Q: What does transition-state theory on r2SCAN+rVV10 give for the reaction [C6H6N]* + Hf(MeCp)2Me2 → Me* + [C6H6N]Hf(MeCp)2Me* (Hf(MeCp)2Me2 = dimethylbis(methylcyclopentadienyl)hafnium) at a full inhibitor layer of aniline (bound by aniline → C6H6N* + ½ H2; 2.7 per nm²) on bare W(110) (1.48 nm² cell, gas at 10 Pa) (remark: not checked against measurements; the product can fall back, so it assumes a further step that takes 1 s; with estimated vibrations)?
A: The log10 of the net rate per site in s⁻¹, ignoring competing reactions (150 °C) is -2.2, the log10 of the net rate per site in s⁻¹, ignoring competing reactions (250 °C) is -4.3 and the log10 of the net rate per site in s⁻¹, ignoring competing reactions (350 °C) is -6.2.

Task: estimate the transition-state theory on optB88-vdW//r2SCAN+rVV10 result for the reaction [C8H17O3P]H* + HfCp(NMe2)3 → [C8H17O3P]Hf(C5H5)(NMe2)2* + HNMe2 (HfCp(NMe2)3 = (cyclopentadienyl)tris(dimethylamido)hafnium) at a full inhibitor layer of octylphosphonic acid (bound by OctPO3H2 + OH* → PC8H18O3* + H2O; 4.1 per nm²) on amorphous SiO2 with 4.1 OH per nm² (1.45 nm² cell, gas at 10 Pa) (remark: not checked against measurements; from a constrained structure, not a true saddle; one patch of a glass that a learned potential made; the final products' energy is unknown; the slab has a lower form; with estimated vibrations).
Answer: log10 of the net rate per site in s⁻¹, ignoring competing reactions (150 °C) -51.9, log10 of the net rate per site in s⁻¹, ignoring competing reactions (250 °C) -43.0 and log10 of the net rate per site in s⁻¹, ignoring competing reactions (350 °C) -36.9

Task: estimate the transition-state theory on rev-vdW-DF2//r2SCAN+rVV10 result for the reaction O-H* + LaCp3 → O-La(C5H5)2* + CpH (LaCp3 = tris(cyclopentadienyl)lanthanum) on a-HfO<sub>2</sub> slab with 6.7 surface OH per nm² (1.19 nm² cell, gas at 10 Pa) (remark: this method missed its lab check on sticking probabilities; one patch of a glass that a learned potential made).
Answer: log10 of the net rate per site in s⁻¹, ignoring competing reactions (150 °C) 4.1, log10 of the net rate per site in s⁻¹, ignoring competing reactions (250 °C) 4.1, log10 of the net rate per site in s⁻¹, ignoring competing reactions (350 °C) 4.0 and log10 of the net rate per site in s⁻¹, ignoring competing reactions (450 °C) 3.8

Task: estimate the transition-state theory on HSE06-D3(BJ)//r2SCAN+rVV10 result for the reaction HfCp2Me2 → Hf(C5H5)2Me* + Me* (HfCp2Me2 = bis(cyclopentadienyl)dimethylhafnium) on wurtzite CoO(0001) with 5.7 bridging OH per nm² (a model of cobalt's native oxide) (1.40 nm² cell, gas at 10 Pa) (remark: r2SCAN+rVV10 missed its lab check on sticking probabilities; a lower path may exist; the product can fall back, so it assumes a further step that takes 1 s).
Answer: log10 of the net rate per site in s⁻¹, ignoring competing reactions (150 °C) 0.6, log10 of the net rate per site in s⁻¹, ignoring competing reactions (250 °C) -0.3, log10 of the net rate per site in s⁻¹, ignoring competing reactions (350 °C) -2.2 and log10 of the net rate per site in s⁻¹, ignoring competing reactions (450 °C) -3.9

Q: What does transition-state theory on optB88-vdW//r2SCAN+rVV10 give for the reaction Cu-[C4H11Si]* + HfCl4 → Cu-HfCl3* + [C4H11Si]Cl at a full inhibitor layer of butylsilane (bound by SiH3(nBu) → SiC4H11* + ½ H2; 6.1 per nm²) on bare copper(111) (1.48 nm² cell, gas at 10 Pa) (remark: not checked against measurements; a surface atom is drawn up, over an unknown barrier; from a constrained structure, not a true saddle; the final products' energy is unknown; with estimated vibrations)?
A: The log10 of the net rate per site in s⁻¹, ignoring competing reactions (150 °C) is -76.3, the log10 of the net rate per site in s⁻¹, ignoring competing reactions (250 °C) is -61.7 and the log10 of the net rate per site in s⁻¹, ignoring competing reactions (350 °C) is -51.8.

Q: What does transition-state theory on rev-vdW-DF2//r2SCAN+rVV10 give for the reaction Hf(NMe2)4 → Hf(NMe2)3* + NMe2* (Hf(NMe2)4 = tetrakis(dimethylamido)hafnium) at a full inhibitor layer of benzenethiol (bound by PhSH → C6H5S* + ½ H2; 1.9 per nm²) on bare ruthenium(0001) (1.57 nm² cell, gas at 10 Pa) (remark: not checked against measurements; an unconfirmed saddle; the inhibitors move aside, over an unknown barrier; the product can fall back, so it assumes a further step that takes 1 s; with estimated vibrations)?
A: The log10 of the net rate per site in s⁻¹, ignoring competing reactions (150 °C) is -20.8, the log10 of the net rate per site in s⁻¹, ignoring competing reactions (250 °C) is -20.4 and the log10 of the net rate per site in s⁻¹, ignoring competing reactions (350 °C) is -20.3.

Task: estimate the transition-state theory on rev-vdW-DF2//r2SCAN+rVV10 result for the reaction Ru(acac)(CO)2* + H2 → RuH(CO)2* + Hacac on TiN(111), with a full layer of O in the places of the next N, and H on one O in three, carrying the product of O-H* + Ru(acac)2(CO)2 → O-Ru(acac)(CO)2* + Hacac (1.62 nm² cell, gas at 10 Pa) (remark: not checked against measurements; the precursor's own reaction is doubtful).
Answer: log10 of the net rate per site in s⁻¹, ignoring competing reactions (150 °C) -9.5, log10 of the net rate per site in s⁻¹, ignoring competing reactions (250 °C) -7.2, log10 of the net rate per site in s⁻¹, ignoring competing reactions (350 °C) -5.6 and log10 of the net rate per site in s⁻¹, ignoring competing reactions (450 °C) -4.5

Q: What does transition-state theory on optB88-vdW//r2SCAN+rVV10 give for the reaction Ru(EtCp)(dmpd) → Ru(EtCp)* + dmpd* (Ru(EtCp)(dmpd) = (2,4-dimethylpentadienyl)(ethylcyclopentadienyl)ruthenium) on bare molybdenum(110) (1.12 nm² cell, gas at 10 Pa) (remark: r2SCAN+rVV10 missed its lab check on sticking probabilities; a higher saddle may lie on the way; crowded by its periodic images; the adsorbed molecule has a nearly broken bond; with estimated vibrations)?
A: The log10 of the net rate per site in s⁻¹, ignoring competing reactions (150 °C) is 1.8, the log10 of the net rate per site in s⁻¹, ignoring competing reactions (250 °C) is 3.7, the log10 of the net rate per site in s⁻¹, ignoring competing reactions (350 °C) is 4.1 and the log10 of the net rate per site in s⁻¹, ignoring competing reactions (450 °C) is 4.1.